DFT results

compound  symmetry  functional  energy separation of the spin-split valence bands [meV]  coefficient α of the SOC-induced valence-band spin splitting [eV Å]  conduction-band spin splitting Δ<sub>c</sub> [meV]  linear spin-splitting coefficient of the conduction band [eV Å]
Pb<sub>2</sub>GeBr<sub>6</sub>  P-31m, no. 162  r2SCAN with spin–orbit coupling  0.00  0.00  0.00  0.00